- germanium-I, In_Ge–V_Ge complex, M_tot = 0 μ_B at q = -1, M_tot = 1 μ_B at q = -2: HISS (remark: it has rearranged away from the named sites; the spin is unsure; this method missed its lab check) charge-state transition level (−1/−2) referenced to the VBM 0.47 eV, charge-state transition level (−1/−2) under the CBM 0.59 eV
- beta-gallium(III) oxide [C2/m], point defect Ca_Ga, 4i lattice site bonded to 6 O, mean bond length 2.00 Å, formation energies referenced to the elements in their standard phases: HSE06 (remark: not checked against measurements) formation energy at the VBM for charge state +1 0.14 eV
- CHCHCHCHCHO* + O* → CHCHCHCHCO* + OH* step on the (111) surface of Pt: harmonic transition-state theory on r²SCAN+rVV10//rev-vdW-DF2 (remark: the same calculation in rev-vdW-DF2 missed its lab check on barriers) log10 of the forward rate constant in site⁻¹ s⁻¹ at 200 °C and unit coverages -0.4, log10 of the forward rate constant in site⁻¹ s⁻¹ at 300 °C and unit coverages 2.0, log10 of the forward rate constant in site⁻¹ s⁻¹ at 400 °C and unit coverages 3.6, log10 of the reverse rate constant in s⁻¹ at 300 °C, per site at unit coverages -2.2
- atomic P adsorbed on ferromagnetic Ni(100), phosphorus in the energetically favored site, area density 1.8 nm⁻²: r²SCAN+rVV10 on rescaled rev-vdW-DF2 geometries (remark: the same calculation in rev-vdW-DF2 missed its lab check on pure metals) adsorption energy of P relative to gas-phase PH3 − 3/2 H2 (negative = exothermic) -2.48 eV
- SiHI2 on Co/Si-terminated CoSi(100) in the presence of preadsorbed CO (3.4 × 10¹⁴ cm⁻²), in-plane cell area 1.17 nm²: rev-vdW-DF2 smallest bond length between Si of the adsorbate and Co of the surface 2.23 Å, shortest bond from adsorbate Si to surface Si 2.32 Å, smallest bond length between H of the adsorbate and Co of the surface 1.53 Å, smallest bond length between I of the adsorbate and Co of the surface 2.59 Å, longest I-Si bond length in the adsorbate 2.65 Å, Si-H bond length of the adsorbed species 1.83 Å
- amorphous InZnO_x (In/Zn = 5/1), O atom (bonded to 4 In; 3.18 Å from the defect) at an O vacancy (charge +2; the missing O was bonded to 4 In; nearest metals In at 2.2 Å, In at 2.2 Å, In at 2.4 Å, In at 2.4 Å and In at 3.0 Å): LAK on r²SCAN geometries (remark: such values missed their lab check; a learned potential made the glass) ¹⁷O quadrupole coupling constant (C_Q) 2.78 MHz
- the reaction CH3F* → CH3* + F* on Ir(100): rev-vdW-DF2 length of the breaking C-F bond in the transition state 2.09 Å, TS imaginary mode frequency with a frozen slab (absolute value) 430 cm-1, q_Bader(ads) at the TS -0.29 e, ZPE(TS) − ZPE(reactant state) -0.13 eV
- hydrogen interstitial (H_i) in amorphous Ga-Sn oxide with Ga:Sn = 1:1, site average, EF at the conduction-band edge, referenced to ½H2: HISS (remark: a learned potential made the glass; not checked against measurements; some of its traps are shallow in r2SCAN, and may ionise in a larger cell) formation energy in charge state -1 -0.25 eV